DFT results

Compound; System; Method; Remark; Result
amorphous mixed oxide of indium, gallium and zinc in the atomic proportions 1:1:2; "Zn atom (bonded to 4 O; 2.91 Å from the defect) at interstitial H (charge -1; as H on metal; nearest metals Zn at 1.7 Å, Ga at 1.7 Å, Zn at 2.9 Å, Zn at 3.0 Å and In at 3.3 Å)"; HSE06 on r²SCAN geometries; "such values missed their lab check; a learned potential made the glass; usually not the lowest form at this charge; includes a lasting rearrangement of the glass; the sign means little, as η is near 1"; C_Q(⁶⁷Zn) 21.8 MHz
amorphous Ga-Zn oxide (Ga:Zn = 1:1); "Zn atom (bonded to 4 O; 3.89 Å from the defect) at an O vacancy (charge +2; the missing O was bonded to 2 Ga and 1 Zn; nearest metals Ga at 1.9 Å, Ga at 2.0 Å, Zn at 2.2 Å, Zn at 3.1 Å and Ga at 3.2 Å)"; LAK on r²SCAN geometries; "such values missed their lab check; a learned potential made the glass"; C_Q(⁶⁷Zn) 28.4 MHz
a-InGaZnO₄ at a low density of 5.53 g/cm³; "Zn atom (bonded to 4 O; 3.50 Å from the defect) at an O vacancy holding one H (charge -1; as H on metal; the missing O was bonded to 2 In and 1 Ga; nearest metals Ga at 2.0 Å, In at 2.6 Å, In at 2.9 Å, Ga at 2.9 Å and Zn at 3.3 Å)"; HSE06 on r²SCAN geometries; "such values missed their lab check; a learned potential made the glass; metals trap two of the electrons, and in HSE06 such forms are almost never as stable as charge +1; the sign means little, as η is near 1"; C_Q(⁶⁷Zn) 15.0 MHz
amorphous Ga-Zn oxide (Ga:Zn = 1:5); "Zn atom (bonded to 4 O; 3.73 Å from the defect) at an O vacancy holding one H (charge -1; as H on metal; the missing O was bonded to 4 Zn; nearest metals Zn at 1.4 Å, Zn at 1.6 Å, Zn at 1.8 Å, Zn at 2.2 Å and Zn at 3.6 Å)"; DFT-r2SCAN; "such values missed their lab check; a learned potential made the glass; metals trap two of the electrons, and in HSE06 such forms are almost never as stable as charge +1"; "C_Q(⁶⁷Zn) 19.2 MHz; asymmetry parameter of the nuclear quadrupole interaction 0.69"
amorphous indium zinc oxide with an atomic In:Zn ratio of 1:5; "Zn atom (bonded to 4 O; 3.62 Å from the defect) at an O vacancy holding one H (charge -1; as H on metal; the missing O was bonded to 3 In; nearest metals In at 2.1 Å, In at 2.1 Å, In at 2.3 Å, In at 3.5 Å and Zn at 3.5 Å)"; DFT-r2SCAN; "such values missed their lab check; a learned potential made the glass; it may ionize in a larger cell; metals trap two of the electrons, and in HSE06 such forms are almost never as stable as charge +1"; "C_Q(⁶⁷Zn) -15.5 MHz; asymmetry parameter of the nuclear quadrupole interaction 0.81"
amorphous mixed oxide of indium, gallium and zinc in the atomic proportions 4:1:1; "Zn atom (bonded to 4 O; to 5 O without the defect; 2.09 Å from the defect) at an O vacancy (charge +2; the missing O was bonded to 3 In and 1 Zn; nearest metals Zn at 2.1 Å, In at 2.4 Å, In at 2.7 Å, In at 2.8 Å and Ga at 3.2 Å)"; LAK on r²SCAN geometries; "such values missed their lab check; a learned potential made the glass; includes a lasting rearrangement of the glass"; C_Q(⁶⁷Zn) 20.1 MHz
amorphous mixed oxide of indium, gallium and zinc in the atomic proportions 2:1:2; "Zn atom (bonded to 4 O; 3.64 Å from the defect) at interstitial H (charge -1; as H on metal; nearest metals Zn at 1.6 Å, In at 2.0 Å, Zn at 2.8 Å, Zn at 3.5 Å and Zn at 3.6 Å)"; LAK on r²SCAN geometries; "such values missed their lab check; a learned potential made the glass; usually not the lowest form at this charge"; C_Q(⁶⁷Zn) 33.3 MHz
amorphous mixed oxide of indium, gallium and zinc in the atomic proportions 3:1:2; "Zn atom (bonded to 4 O; 3.37 Å from the defect) at interstitial H (charge -1; as H on metal; nearest metals Ga at 1.6 Å, Zn at 2.1 Å, In at 3.1 Å, Zn at 3.2 Å and In at 3.3 Å)"; DFT-r2SCAN; "such values missed their lab check; a learned potential made the glass; usually not the lowest form at this charge; includes a lasting rearrangement of the glass"; "C_Q(⁶⁷Zn) 13.1 MHz; asymmetry parameter of the nuclear quadrupole interaction 0.27"
amorphous indium zinc oxide with an atomic In:Zn ratio of 1:1; "Zn atom (bonded to 4 O; 3.63 Å from the defect) at an O vacancy (charge +2; the missing O was bonded to 2 In and 2 Zn; nearest metals Zn at 2.3 Å, In at 2.5 Å, In at 2.7 Å, Zn at 3.1 Å and Zn at 3.2 Å)"; DFT-r2SCAN; "such values missed their lab check; a learned potential made the glass"; "C_Q(⁶⁷Zn) -21.2 MHz; asymmetry parameter of the nuclear quadrupole interaction 0.84"
amorphous mixed oxide of indium, gallium and zinc in the atomic proportions 2:1:1; "Zn atom (neighbours O at 1.98, 2.00 and 2.01 Å; H at 1.64 Å; nearest metal Zn at 2.96 Å; 1.64 Å from the defect) at interstitial H (charge -1; as H on metal; nearest metals Zn at 1.6 Å, In at 2.0 Å, In at 2.4 Å, Zn at 2.8 Å and Ga at 3.7 Å)"; LAK on r²SCAN geometries; "such values missed their lab check; a learned potential made the glass; usually not the lowest form at this charge; includes a lasting rearrangement of the glass"; "C_Q(⁶⁷Zn) 13.0 MHz; asymmetry parameter of the nuclear quadrupole interaction 0.26"
amorphous mixed oxide of indium, gallium and zinc in the atomic proportions 1:3:6; Zn atom (bonded to 4 O at 1.93 to 2.00 Å), quenched sample no. 4, free of defects; LAK on r²SCAN geometries; "such values missed their lab check; a learned potential made the glass"; C_Q(⁶⁷Zn) 8.8 MHz
amorphous indium zinc oxide with an atomic In:Zn ratio of 1:3; "Zn atom (bonded to 4 O; 2.31 Å from the defect) at interstitial H (charge -1; as a hydroxyl; nearest metals Zn at 2.3 Å, Zn at 2.4 Å, In at 2.7 Å, Zn at 2.7 Å and Zn at 2.8 Å)"; DFT-r2SCAN; "such values missed their lab check; a learned potential made the glass; it may ionize in a larger cell; metals trap two of the electrons, and in HSE06 such forms are almost never as stable as charge +1"; "C_Q(⁶⁷Zn) -14.6 MHz; asymmetry parameter of the nuclear quadrupole interaction 0.72"
amorphous mixed oxide of indium, gallium and zinc in the atomic proportions 1:1:4; "Zn atom (bonded to 4 O; 2.47 Å from the defect) at interstitial H (charge -1; as a hydroxyl; nearest metals Zn at 2.5 Å, In at 2.5 Å, Zn at 2.6 Å, Zn at 2.6 Å and In at 2.7 Å)"; LAK on r²SCAN geometries; "such values missed their lab check; a learned potential made the glass; it may ionize in a larger cell; metals trap two of the electrons, and in HSE06 such forms are almost never as stable as charge +1; includes a lasting rearrangement of the glass"; C_Q(⁶⁷Zn) 37.5 MHz
amorphous indium zinc oxide with an atomic In:Zn ratio of 1:2; Zn atom (bonded to 4 O at 1.91 to 2.14 Å), quenched sample no. 2, free of defects; DFT-r2SCAN; "such values missed their lab check; a learned potential made the glass"; "C_Q(⁶⁷Zn) 26.5 MHz; asymmetry parameter of the nuclear quadrupole interaction 0.52"
amorphous Ga-Zn oxide (Ga:Zn = 1:2); "Zn atom (bonded to 5 O; to 4 O without the defect; 3.47 Å from the defect) at interstitial H (charge -1; as a hydroxyl; nearest metals Ga at 2.3 Å, Zn at 2.4 Å, Ga at 2.7 Å, Ga at 2.8 Å and Zn at 2.9 Å)"; HSE06 on r²SCAN geometries; "such values missed their lab check; a learned potential made the glass; metals trap two of the electrons, and in HSE06 such forms are almost never as stable as charge +1"; C_Q(⁶⁷Zn) -17.6 MHz
amorphous In-Ga-Zn oxide (In:Ga:Zn = 4:2:3); "Zn atom (bonded to 5 O; 2.55 Å from the defect) at interstitial H (charge -1; as a hydroxyl; nearest metals Zn at 2.3 Å, Zn at 2.5 Å, Zn at 2.7 Å, In at 2.7 Å and In at 2.8 Å)"; DFT-r2SCAN; "such values missed their lab check; a learned potential made the glass; it may ionize in a larger cell; metals trap two of the electrons, and in HSE06 such forms are almost never as stable as charge +1"; "C_Q(⁶⁷Zn) 38.4 MHz; asymmetry parameter of the nuclear quadrupole interaction 0.45"